Simulation summary

LAK run on L10 TiGa (remark: not checked against measurements) finished: product of bulk resistivity and electron mean free path for current along a, with constant mean free path = 9.03 ×10⁻¹⁶ Ω m², resistivity–mean free path product for transport along c, constant-λ approximation = 12.5 ×10⁻¹⁶ Ω m², direction-averaged ρ₀λ product (constant mean free path approximation) = 9.96 ×10⁻¹⁶ Ω m²